When a freestanding sheet of indium(II) telluride (at the lattice parameters of InSe) is calculated with PET-OMat-S (machine-learned potential), the wavenumber of the lowest-lying optical phonon at the Brillouin zone centre (negative if imaginary) is 29.78 cm-1.
We ran PET-OMat-S (machine-learned potential) on rutile (titanium(IV) oxide) (-3% (001) biaxial strain, out-of-plane dimension fixed) and found that its wavenumber of the lowest-lying optical phonon at the Brillouin zone centre (negative if imaginary) is 57.99 cm-1.
When ordered In0.25Ga0.25Al0.5N (I-4, no. 82) (under uniaxial strain of +1.2% in the [100] direction) is calculated with r2SCAN+D3(BJ)-ATM, the wavenumber of the lowest-lying optical phonon at the Brillouin zone centre (negative if imaginary) is 183.0 cm-1, the average ε∞ is 5.183 and the direction-averaged n(0) is 2.276.
We ran SevenNet-0 (machine-learned potential) on ordered GeS0.5Se0.5 (R-3m, no. 166) and found that its wavenumber of the lowest-lying optical phonon at the Brillouin zone centre (negative if imaginary) is -134.3 cm-1.
We ran PET-OMat-S (machine-learned potential) on cubic aluminum monophosphide (under uniaxial strain of -1.5% in the [110] direction) and found that its wavenumber of the lowest-lying optical phonon at the Brillouin zone centre (negative if imaginary) is 428.2 cm-1.
When SnCSi2O8 (Cmmm) is calculated with r²SCAN, the wavenumber of the lowest-lying optical phonon at the Brillouin zone centre (negative if imaginary) is -544.9 cm-1.
We ran GGA-PBEsol on LuSi2TaO8 (I-4m2, no. 119) (at the lattice parameters of LaSi2TaO8) and found that its wavenumber of the lowest-lying optical phonon at the Brillouin zone centre (negative if imaginary) is 138.3 cm-1.
When D019 Ti3Ga (under uniaxial strain of -0.75% in the [11-20] direction) is calculated with r²SCAN, the wavenumber of the lowest-lying optical phonon at the Brillouin zone centre (negative if imaginary) is 141.9 cm-1.